r2SCAN+rVV10 gives an I atom (bonded to Ti, and to Co and Si of the surface; one of 2 alike) of intact adsorbed TiI4 on bare CoSi2(111), ending in a Si-Co-Si trilayer (coverage 0.91 per nm²) (remark: partly dissociated, with a bond stretched by over 18%; at best metastable, as a reacted form is lower) a r(I-Ti) of 3.11 angstrom, an I–Co bond length to the surface of 2.67 angstrom, an I–Si bond length to the surface of 2.74 angstrom and a height along the surface normal, measured from the adsorbate-free slab's topmost heavy atom of 2.1 angstrom.